[r2SCAN] Hf5FeSb2 [I4/mcm, tetragonal]: largest atomic moment = 2.52 μB, magnetisation = 0.18 T, size of the spin polarisation at Fermi level = 15 %, lead of parallel spins over the best other order = 9 meV per magnetic atom
[r2SCAN] Cs2Pd3Se4 [Fmmm, orthorhombic]: volume = 29.6 Å³/atom
[r2SCAN] Lu3C2Sb [P63/mmc], (0001) surface: surface energy = 1.14 J/m2
[r2SCAN] VCoGe(210) surface [Pnma, orthorhombic]: surface energy = 1.90 J/m2
[r2SCAN] VTc [Pm-3m]: net magnetic moment = 0.00 μB/atom
[r2SCAN] AgIn8 [I4/mmm, tetragonal]: shear modulus = 6 GPa, Young's modulus = 16 GPa
[r2SCAN] Sr6CaHf(BO3)6 [R-3, rhombohedral]: bulk modulus = 69 GPa
[HSE06] Rb3InS3 [C2/m, monoclinic]: calculated band gap = 3.35 eV